crystal	space group	system	theory	remark	result	experiment
Hg2PbTeSSe	P21, #4	-	DFT-r2SCAN	without LO-TO splitting	top zone-centre optical mode 263 cm^-1	-
Rb2KInI4	P2/m	-	DFT-r2SCAN	doubtful	electron band mass 0.54 mₑ	-
In3Al4P4Bi3	R3m, #160	-	DFT-r2SCAN	without LO-TO splitting	top zone-centre optical mode 461 cm^-1	-
NaLi3Sr2Te4	Cm	-	DFT-r2SCAN	-	V/N 30.4 Å³ per atom	-
AuAgK2H6	I4/mmm, #139	-	WC	doubtful: it includes the strain energy of another functional's geometry	excess enthalpy over a mechanical mixture of I4/mmm KAuH3 and I4/mmm KAgH3 -24.38 meV/atom	-
Al2SSe2	Imm2, #44	-	DFT-PBEsol	-	mh* (harmonic average over directions) 1.156 mₑ; Hill-averaged shear modulus GH 20.19 GPa; aggregate Young's modulus Y (VRH) 49.73 GPa; ν (Hill average) 0.231; longitudinal sound velocity vl (polycrystalline) 4.107 km/s	-
AlCuZr	P-6m2, #187	-	DFT-PBEsol	-	C33 118.0 GPa; C44 93.65 GPa; Γ-point frequency of the computational cell's topmost phonon branch 350.0 cm^-1; basal-plane ρλ 17.62 10⁻¹⁶ Ω m²; ν (Hill average) 0.298; longitudinal sound velocity vl (polycrystalline) 5.685 km/s	-
ordered Si0.5Ge0.5	R-3m, #166	-	DFT-HSE06	-	calculated energy gap 0.95 eV	Si0.5Ge0.5 (alloy, amorphous): optical gap = 1.45 eV (film, hydrogenated a-Si,Ge:H, about 50 at.% Ge, glow discharge, Tauc plot)
Ba4Te3O	Pm-3m, #221	-	rMS-RPBEl	-	electron band mass 0.41 mₑ	-
AgHfPO5	C2/c	-	HISS	-	calculated energy gap 5.54 eV	-
Li3RbCsI5	Cm, #8	-	DFT-r2SCAN	-	formation energy from the elements -1.65 eV atom⁻¹	-
Al3ZrHf2	Cmmm, #65	-	HISS	-	calculated energy gap 0.00 eV	-
NbOI2	C2	-	HSE06+D3(BJ)	-	V/N 25.7 Å³ per atom	-
TiV2Co6Sn3	Immm	at 16 GPa	mBEEF	-	net magnetic moment μ 0.67 μ_B/atom	-
SnZnBeSiP4	I-4, #82	-	DFT-r2SCAN	-	frequency of the lowest Γ-point optical mode (negative values denote imaginary frequencies) 118.1 cm^-1; mean clamped-ion dielectric constant 9.609; mean long-wavelength refractive index 3.100	-
Zr5NbC6	P-3m1, #164	-	DFT-r2SCAN	-	mass density 6.749 g/cm^3; mean nearest-neighbour distance 2.322 angstrom; lattice constant a 3.301 angstrom; c 16.19 angstrom; average of the 6 shortest interatomic distances from the Zr site 2.347 angstrom	-
V2MnRu2Ir	I4/mmm	-	DFT-r2SCAN	not the ground state	average DOS within approximately ±0.4 eV of the Fermi level 0.776 states/eV per atom; spin polarization near the Fermi level 41.82 %; Γ-point frequency of the computational cell's topmost phonon branch 275.1 cm^-1; largest single-site spin moment (m_max) 3.965 Bohr magnetons	-
SnTiS4	P-3m1, #164	biaxial ε∥ = +2.25%, (0001) plane	MACE-MPA-0+D3(BJ) (machine-learned potential)	-	V/N 21.0 Å³ per atom	-
Al2SrTe4	I422, #97	-	r2SCAN+D3(BJ)	-	V/N 32.9 Å³ per atom	-
Ru4NiCo	P4/mmm, #123	-	DFT-HSE06	without LO-TO splitting	top zone-centre optical mode 269 cm^-1	-
ordered GaAs0.8Sb0.2	I-4m2, #119	-	DFT-PBEsol	-	V/N 23.8 Å³ per atom	-
CsKNaSb	P-3m1	-4.5% uniaxial strain along [11-20]	DFT-HSE06	-	average lateral strain 1.525 %	-
Bi2Cl2I3Br	P1, #1	-	DFT (LDA)	-	electron band mass 0.52 mₑ	-
LaSrSi2	Pmc21, #26	-	MACE-MPA-0 (machine-learned potential)	-	Hill-averaged shear modulus GH 36.07 GPa; aggregate Young's modulus Y (VRH) 88.16 GPa; ν (Hill average) 0.222; longitudinal sound velocity vl (polycrystalline) 4.754 km/s; polycrystalline shear wave velocity 2.842 km/s; elastic Debye temperature θD 314.9 K	-